{"compound": "Sr2LaSbO6", "space_group": "P21/c", "system": "holes", "method": "r²SCAN + SOC", "600 K Seebeck coefficient when doped to 1e+18 carriers per cubic centimeter [μV K⁻¹]": 800, "600 K Seebeck coefficient when doped to 1e+19 carriers per cubic centimeter [μV K⁻¹]": 601, "600 K Seebeck coefficient when doped to 1e+20 carriers per cubic centimeter [μV K⁻¹]": 403, "600 K Seebeck coefficient when doped to 1e+21 carriers per cubic centimeter [μV K⁻¹]": 209}
{"compound": "monoclinic AlNbO4", "space_group": "C2/m", "system": "electrons", "method": "HSE06 + SOC", "600 K Seebeck coefficient when doped to 1e+18 carriers per cubic centimeter [μV K⁻¹]": -699, "600 K Seebeck coefficient when doped to 1e+19 carriers per cubic centimeter [μV K⁻¹]": -501, "600 K Seebeck coefficient when doped to 1e+20 carriers per cubic centimeter [μV K⁻¹]": -305, "600 K Seebeck coefficient when doped to 1e+21 carriers per cubic centimeter [μV K⁻¹]": -127}
{"compound": "AgGaTeSe", "space_group": "Cc", "system": "valence-band holes", "method": "r²SCAN + SOC", "remark": "The undoped crystal's own electrons and holes change the coefficient by 10 μV/K or more up to 10¹⁸ per cm³ at 900 K, and the second set's often at heavier doping and lower temperature too. Those values hang on the gap, and on giving electrons and holes the same relaxation time. r2SCAN usually makes a gap too narrow. HSE06 gives these bands a gap of 1.20 eV", "600 K Seebeck coefficient when doped to 1e+18 carriers per cubic centimeter [μV K⁻¹]": 534, "600 K Seebeck coefficient when doped to 1e+19 carriers per cubic centimeter [μV K⁻¹]": 343, "600 K Seebeck coefficient when doped to 1e+20 carriers per cubic centimeter [μV K⁻¹]": 188, "600 K Seebeck coefficient when doped to 1e+21 carriers per cubic centimeter [μV K⁻¹]": 87}
{"compound": "CaInAlF₆", "space_group": "P312", "system": "valence-band holes", "method": "r²SCAN + SOC", "600 K Seebeck coefficient when doped to 1e+18 carriers per cubic centimeter [μV K⁻¹]": 751, "600 K Seebeck coefficient when doped to 1e+19 carriers per cubic centimeter [μV K⁻¹]": 553, "600 K Seebeck coefficient when doped to 1e+20 carriers per cubic centimeter [μV K⁻¹]": 357, "600 K Seebeck coefficient when doped to 1e+21 carriers per cubic centimeter [μV K⁻¹]": 172}